Simulation summary

Sn2AuI7 (P-1)
functional: SG4
formation enthalpy: -0.47 eV/atom

Ti6PdSb (No. 200)
functional: rSCAN
formation enthalpy: -0.40 eV/atom

CaS3 (Aea2)
functional: r2SCAN
formation enthalpy: -1.16 eV/atom

Ga2Al3PSb4 (No. 160)
functional: r2SCAN
formation enthalpy: -0.30 eV/atom

ZrRuNiGa (No. 216)
functional: MACE-MPA-0 (machine-learned potential)
formation enthalpy: -0.49 eV/atom

Mg3Sc4Hf (P4/mmm)
functional: PET-OMat-S (machine-learned potential)
formation enthalpy: -0.02 eV/atom

In2Al2As3Bi (No. 38)
functional: mBEEF
remark: doubtful: it includes the strain energy of another functional's geometry
formation enthalpy: -0.32 eV/atom

Ru2GeSb (Pmc21)
functional: r2SCAN
formation enthalpy: -0.16 eV/atom

SnZrSe4 (No. 82)
functional: rev-vdW-DF2
formation enthalpy: -0.61 eV/atom

AgZnGe (F-43m)
functional: r²SCAN+SOC
formation enthalpy: 0.22 eV/atom

VMo2 (No. 164)
functional: RPA@r²SCAN
formation enthalpy: -0.14 eV/atom

Mg3CdZr4Zn4 (No. 107)
functional: AM05
remark: doubtful: it includes the strain energy of another functional's geometry
formation enthalpy: -0.13 eV/atom